DFT results

Q: What does r2SCAN+D3(BJ) give for SbScSeTe$_2$ in R3m?
A: The formation energy is -0.89 eV/atom.

Task: estimate the PBEsol result for La$_2$Fe$_4$RhB$_4$ in Fmmm.
Answer: formation energy -0.43 eV/atom

Task: estimate the PBEsol result for Ti8AgPdZn2 in I4/mmm.
Answer: formation energy -0.22 eV/atom

Task: estimate the r2SCAN+rVV10 result for In$_3$Ga$_4$AlAs$_8$ in Pm (remark: doubtful: it includes the strain energy of another functional's geometry).
Answer: formation energy -0.39 eV/atom

Q: What does PET-OMat-S (machine-learned potential) give for Sc$_4$TiAsTe$_2$ in P2/m (remark: not the ground state)?
A: The formation energy is -0.63 eV/atom.

Task: estimate the LDA result for ordered In$_{0.5}$Ga$_{0.5}$Te in P3m1.
Answer: formation energy -0.28 eV/atom

Q: What does HSE06 give for Ti$_5$Mo$_3$ in P4/mmm?
A: The formation energy is 0.00 eV/atom.

Task: estimate the rMS-RPBEl result for BaLa$_2$Nb$_2$O$_9$ in I4/mmm (remark: doubtful: it includes the strain energy of another functional's geometry).
Answer: formation energy -2.94 eV/atom